Calculated properties

1. amorphous SiO2 with 4.1 OH per nm², etch step (*O)3SiF + PF5(g) → (*O)2SiF2 + *OPF4 (PF5 breaking the Si-O back bond), at the Si that starts bonded to F at 1.56, O at 1.61, O at 1.62 and O at 1.63 Å, whose 1.61 Å bond breaks, 1.45 nm² cell: r2SCAN+rVV10 (remark: one patch of a glass that a learned potential made; one site of one small amorphous model; the surface is metastable, as it has a lower form; charges from the smooth valence density) net Bader charge on the Si atom involved in the reaction at the transition state 3.27 e, net Bader charge on the O atom involved in the reaction at the transition state -1.58 e, net Bader charge on the P atom involved in the reaction at the transition state 3.84 e, net Bader charge on the F atom involved in the reaction at the transition state -0.81 e
2. NH2/NH-terminated amorphous Si3N4 (4.3 NH2/nm², 4.3 NH/nm²), reaction [C6H4N3]* + HfCp(NMe2)3 → NMe2* + [C6H4N3]Hf(C5H5)(NMe2)2 (HfCp(NMe2)3 = (cyclopentadienyl)tris(dimethylamido)hafnium) at a full inhibitor layer of benzotriazole (bound by benzotriazole + NH2* → C6H4N3* + NH3; 3.4 per nm²), less one molecule per cell,, cell footprint 1.16 nm²: r2SCAN+rVV10 (remark: one patch of a glass that a learned potential made; the slab has a lower form) net Bader charge of the reacting Si atom at the TS 3.05 e, net Bader charge of the reacting Hf atom at the TS 2.38 e